YPt2Cu (I4/mmm)
functional: PBEsol
lowest q = 0 optical phonon frequency ν_opt (minus sign if imaginary): 97.91 1/cm

CoGaGe (P4/nmm, No. 129)
functional: SevenNet-0 (machine-learned potential)
lowest q = 0 optical phonon frequency ν_opt (minus sign if imaginary): 89.58 1/cm

Ca₄Pd₂N (I4/mmm, No. 139)
functional: PET-OMat-S (machine-learned potential)
lowest q = 0 optical phonon frequency ν_opt (minus sign if imaginary): 59.41 1/cm

Hf₄AuGaN₂ (P6̄m2, No. 187)
functional: MACE-MPA-0 (machine-learned potential)
lowest q = 0 optical phonon frequency ν_opt (minus sign if imaginary): 41.90 1/cm

TiBiSe₂ (P6̄m2, No. 187)
functional: SevenNet-l3i5 (machine-learned potential)
lowest q = 0 optical phonon frequency ν_opt (minus sign if imaginary): 21.05 1/cm

LaCuCoP₂ (I4̄m2, No. 119)
functional: PBEsol
lowest q = 0 optical phonon frequency ν_opt (minus sign if imaginary): 95.63 1/cm

V₂MnBr₆ (C2/m, No. 12)
functional: rVV10
remark: not the ground state
lowest q = 0 optical phonon frequency ν_opt (minus sign if imaginary): 49.42 1/cm

TaNbGe (Pnma, No. 62)
functional: PBEsol
lowest q = 0 optical phonon frequency ν_opt (minus sign if imaginary): 75.27 1/cm

LaIrAl₃ (I4mm, No. 107)
functional: MACE-MPA-0 (machine-learned potential)
lowest q = 0 optical phonon frequency ν_opt (minus sign if imaginary): 68.94 1/cm

CoAg3Cu2 (P3m1)
functional: EAM (force field)
lowest q = 0 optical phonon frequency ν_opt (minus sign if imaginary): 43.35 1/cm

Ti₂Cr₂C₃ (R3̄m, No. 166)
functional: r2SCAN
lowest q = 0 optical phonon frequency ν_opt (minus sign if imaginary): 59.59 1/cm

CdAlSbSe (R3m, No. 160)
functional: PET-OMAD-S (machine-learned potential)
lowest q = 0 optical phonon frequency ν_opt (minus sign if imaginary): 40.28 1/cm